Simulation summary

With r2SCAN with HSE06 band edges, we obtain for a Se<sub>O</sub> center in Mg<sub>2</sub>OSe in Pmmn, orthorhombic an emission width at 300 K (electron capture at charge +1) of 0.52 eV.
With r2SCAN with HSE06 band edges, we obtain for a Nb<sub>Hf</sub> center in Hf<sub>3</sub>TiO<sub>8</sub> in P-1, triclinic (on the 2i (0.22, 0.79, 0.77) site) an emission width at 300 K (hole capture at charge 0) of 0.48 eV.